TiN(111) with a complete layer of O on the next layer's N sites and H on every third O, carrying the product of O-H* + MoO₂Br₂ → O-MoO₂Br* + HBr, reaction MoO2Br* + H2 → MoHOBr(OH)*, slab cell with a surface area of 0.93 nm² | r2SCAN+rVV10 (remark: not checked against measurements; a higher saddle may lie on the way; other bonds change too; the reference surface relaxed to a lower form) | activation barrier from the adsorbed state 1.36 eV | ΔE‡ relative to the separated reactants 1.29 eV
clean ruthenium (0001) surface, bis(ethylcyclopentadienyl)ruthenium adsorbed on a full inhibitor layer of butylsilane (bound by SiH3(nBu) → SiC4H10* + H2; 6.3 per nm²), lateral cell area 1.57 nm², under 10 Pa of gas | transition-state theory on rev-vdW-DF2//r2SCAN+rVV10 (remark: not checked against measurements; the reference layer relaxed to a lower form; with estimated vibrations) | common logarithm of the fraction of sites occupied by the intact molecule at equilibrium at 250 °C, disregarding reactions -9.2
bare Cu(111), reaction Al(iBu)3 → Al(iBu)2* + iBu* (Al(iBu)3 = triisobutylaluminium), 1.48 nm² cell, gas at 10 Pa | transition-state theory on rev-vdW-DF2//r2SCAN+rVV10 (remark: this method missed its lab check on sticking probabilities) | log10 of the rate constant from the adsorbed state in s⁻¹ at 250 °C 10.4
amorphous HfO2 with 6.7 OH per nm², reaction O-H* + Hf(OiPr)4 → O-Hf(OiPr)3* + iPrOH (Hf(OiPr)4 = tetraisopropoxohafnium) at a full inhibitor layer of aniline (bound by aniline + OH* → C6H6N* + H2O; 4.2 per nm²), less one molecule per cell,, 1.19 nm² cell, gas at 10 Pa | transition-state theory on HSE06-D3(BJ)//r2SCAN+rVV10 (remark: not checked against measurements; crowded by its periodic images; from a constrained structure, not a true saddle; one patch of a glass that a learned potential made; the true top may be higher; with estimated vibrations) | log10 of the rate constant from the adsorbed state in s⁻¹ at 250 °C -0.3
clean cobalt (0001) surface, reaction C4H7O* + H2 → butanal + H* at a full inhibitor layer of butanal (bound by butanal → C4H7O* + ½ H2; 6.1 per nm²), lateral cell area 1.47 nm², under 10 Pa of gas | transition-state theory on optB88-vdW//r2SCAN+rVV10 (remark: r2SCAN+rVV10 missed its lab check on layers' densities and losses; a higher saddle may lie on the way; an upper limit; the reference surface relaxed to a lower form; the surface rearranged as it relaxed) | log10 of the site-normalized net reaction rate in s⁻¹ at 150 °C, with competing channels neglected -0.2 | log10 of the site-normalized net reaction rate in s⁻¹ at 250 °C, with competing channels neglected 0.3 | log10 of the site-normalized net reaction rate in s⁻¹ at 350 °C, with competing channels neglected 0.6 | log10 of the site-normalized net reaction rate in s⁻¹ at 450 °C, with competing channels neglected 0.8
methylated amorphous SiO2 (a model of SiOCH), with 2.8 Si-CH3 and 1.4 OH per nm², reaction [C7H18NO2Si]* + Ru(tmm)(CO)3 → [C7H18NO2Si]Ru(tmm)(CO)2* + CO (Ru(tmm)(CO)3 = tricarbonyl(trimethylenemethane)ruthenium) at a full inhibitor layer of (3-aminopropyl)triethoxysilane (bound by APTES + H* → SiC7H18NO2* + C2H6O; 0.7 per nm²), 1.45 nm² cell, gas at 10 Pa | transition-state theory on ωB97M-V//r2SCAN+rVV10 (remark: not checked against measurements; one patch of a glass that a learned potential made; the slab may have a lower form; with estimated vibrations) | Ea,des of the gaseous product at 250 °C (Arrhenius) 0.17 eV | log10 k_des (k_des in s⁻¹) for the gaseous product at 250 °C 12.4
W(110)-(2×1)-O (0.5 ML, threefold hollow sites), reaction Ru(EtCp)2 → Ru(EtCp)* + EtCp* (Ru(EtCp)2 = bis(ethylcyclopentadienyl)ruthenium), lateral cell area 1.13 nm², under 10 Pa of gas | transition-state theory on optB88-vdW//r2SCAN+rVV10 (remark: r2SCAN+rVV10 missed its lab check on sticking probabilities; the saddle covers only part of the step; with estimated vibrations) | log10 of the site-normalized net reaction rate in s⁻¹ at 150 °C, with competing channels neglected -2.9 | log10 of the site-normalized net reaction rate in s⁻¹ at 250 °C, with competing channels neglected -2.5 | log10 of the site-normalized net reaction rate in s⁻¹ at 350 °C, with competing channels neglected -2.2 | log10 of the site-normalized net reaction rate in s⁻¹ at 450 °C, with competing channels neglected -2.4
amorphous Si₂N₂O (1.7 NH₂/nm², 3.4 OH/nm², 3.4 NH/nm²), reaction O-H* + MoOCl4 → O-MoCl4(OH)*, lateral cell area 1.18 nm², under 10 Pa of gas | transition-state theory on HSE06-D3(BJ)//r2SCAN+rVV10 (remark: r2SCAN+rVV10 missed its lab check on sticking probabilities; a lower path may exist; its edge-sharing tetrahedra may be unusually reactive; one patch of a glass that a learned potential made; the slab has a lower form; with estimated vibrations) | log10 of the rate constant from the adsorbed state in s⁻¹ at 250 °C 1.4
a-Si₃N₄ slab terminated by NH₂ (4.3 nm⁻²) and NH (4.3 nm⁻²), reaction N-H* + Ru(EtCp)2 → N-Ru(EtCp)* + EtCpH (Ru(EtCp)2 = bis(ethylcyclopentadienyl)ruthenium) at a full inhibitor layer of pinacolborane (bound by HBpin + H* → BC6H12O2* + H2; 1.7 per nm²), slab cell with a surface area of 1.16 nm² | ωB97M-V//r2SCAN+rVV10 (remark: not checked against measurements; its edge-sharing tetrahedra may be unusually reactive; one patch of a glass that a learned potential made; the slab has a lower form) | ΔE‡ relative to the separated reactants 2.13 eV | activation barrier from the adsorbed state 3.03 eV | change in transition-state energy due to the inhibitor (inhibited − uninhibited, most favorable site on each) 0.14 eV | reaction energy from the separated reactants to the adsorbed products 1.49 eV | reaction energy to the fully separated products, referenced to the separated reactants 2.64 eV
Si(100)-(2×1), with one H on each dimer atom, carrying the product of Ru(dmbd)(CO)3 → Ru(dmbd)(CO)2* + CO, reaction Ru(dmbd)(CO)2* + H2 → RuH(CO)2(dmbd·H)* (and then RuC8H12O2 leaves to the gas), lateral cell area 1.18 nm², under 10 Pa of gas | transition-state theory on optB88-vdW//r2SCAN+rVV10 (remark: not checked against measurements; an approximate top, which may be no true saddle; an upper limit) | log10 of the site-normalized net reaction rate in s⁻¹ at 150 °C, with competing channels neglected -7.9 | log10 of the site-normalized net reaction rate in s⁻¹ at 250 °C, with competing channels neglected -5.5 | log10 of the site-normalized net reaction rate in s⁻¹ at 350 °C, with competing channels neglected -3.8 | log10 of the site-normalized net reaction rate in s⁻¹ at 450 °C, with competing channels neglected -2.5
H/Ge(100)-(2×1) at one H per dimer atom, reaction Ge-H* + MoOCl4 → Ge-(MoOCl4·H)*, lateral cell area 1.28 nm², under 10 Pa of gas | transition-state theory on optB88-vdW//r2SCAN+rVV10 (remark: r2SCAN+rVV10 missed its lab check on sticking probabilities; a higher saddle may lie on the way; an electron probably moves on adsorption; with estimated vibrations) | log10 of the rate constant from the adsorbed state in s⁻¹ at 250 °C 2.4
Cu₂O(100) surface bearing 5.6 bridging OH groups per nm², representing the native oxide of copper, reaction HfCl4 → HfCl4* (between the inhibitors) at a full inhibitor layer of 3-hexyne (bound by hexyne + H* → C6H11*; 2.8 per nm²), lateral cell area 1.43 nm², under 10 Pa of gas | transition-state theory on r2SCAN+rVV10 (remark: not checked against measurements; a lower path may exist; from a constrained structure, not a true saddle; the top may be a constrained point on the way into the layer; with estimated vibrations) | base-10 logarithm of the Arrhenius A factor for reaction from the adsorbed precursor state in s⁻¹ at 250 °C 13.8 | log10 of the rate constant from the adsorbed state in s⁻¹ at 250 °C -1.2
bare Mo(110), reaction Al(iBu)3 → Al(iBu)2* + iBu* (Al(iBu)3 = triisobutylaluminium) at a full inhibitor layer of aniline (bound by aniline → C6H6N* + ½ H2; 2.6 per nm²), less one molecule per cell,, 1.54 nm² cell | optB88-vdW//r2SCAN+rVV10 (remark: not checked against measurements) | ΔE‡ relative to the separated reactants -1.30 eV | activation barrier from the adsorbed state 0.56 eV | change in transition-state energy due to the inhibitor (inhibited − uninhibited, most favorable site on each) 1.24 eV | reaction energy from the separated reactants to the adsorbed products -1.67 eV
bare cubic TaN(100), distorted, reaction Ru(EtCp)2 → C14H17Ru* + H* (by C-H scission, with the H going to the surface's N; Ru(EtCp)2 = bis(ethylcyclopentadienyl)ruthenium), 1.54 nm² cell, gas at 10 Pa | transition-state theory on r2SCAN+rVV10 (remark: this method missed its lab check on sticking probabilities; a structure isn't fully relaxed; the ideal slab's distortion is peculiar to this cell; with estimated vibrations) | base-10 logarithm of the Arrhenius A factor for reaction from the adsorbed precursor state in s⁻¹ at 250 °C 12.4 | log10 of the rate constant from the adsorbed state in s⁻¹ at 250 °C 0.3
a-Al₂O₃ (7.2 OH/nm²), bis(acetylacetonato)dioxomolybdenum adsorbed on a full inhibitor layer of acetic acid (bound by AcOH + OH* → C2H3O2* + H2O; 5.4 per nm²), less one molecule per cell,, slab cell with a surface area of 1.11 nm² | rev-vdW-DF2//r2SCAN+rVV10 (remark: not checked against measurements; one patch of a glass that a learned potential made; the reference layer relaxed to a lower form; the slab has a lower form) | energy of molecular adsorption, with negative values meaning bound -0.88 eV
clean rhodium (111) surface, reaction Hf(NMe2)4 → C8H23HfN4* + H* (by C-H scission; Hf(NMe2)4 = tetrakis(dimethylamido)hafnium), lateral cell area 0.99 nm², under 10 Pa of gas | transition-state theory on r2SCAN+rVV10 (remark: this method missed its lab check on sticking probabilities; assumes that the H is carried off; crowded by its periodic images; r2SCAN+rVV10's magnetism here may be an artefact) | log10 of the site-normalized net reaction rate in s⁻¹ at 150 °C, with competing channels neglected 4.1 | log10 of the site-normalized net reaction rate in s⁻¹ at 250 °C, with competing channels neglected 4.1 | log10 of the site-normalized net reaction rate in s⁻¹ at 350 °C, with competing channels neglected 4.0 | log10 of the site-normalized net reaction rate in s⁻¹ at 450 °C, with competing channels neglected 4.0
disordered RuO₂ on Ru(0001) with an OH density of 3.8 nm⁻² (ruthenium native-oxide model), reaction Ru(EtCp)2 → Ru(EtCp)* + EtCp* (Ru(EtCp)2 = bis(ethylcyclopentadienyl)ruthenium), slab cell with a surface area of 1.57 nm² | rev-vdW-DF2//r2SCAN+rVV10 (remark: r2SCAN+rVV10 missed its lab check on barriers; a lower path may exist; its electronic state is in doubt; one patch of a glass that a learned potential made; the saddle covers only part of the step) | activation barrier from the adsorbed state 1.78 eV | ΔE‡ relative to the separated reactants 0.75 eV
bare NiAl(110), MoO2Cl2 adsorbed on a full inhibitor layer of aniline (bound by aniline → C6H6N* + ½ H2; 4.3 per nm²), 0.92 nm² cell | rev-vdW-DF2//r2SCAN+rVV10 (remark: not checked against measurements; it binds more strongly between the inhibitors) | energy of molecular adsorption, with negative values meaning bound -0.35 eV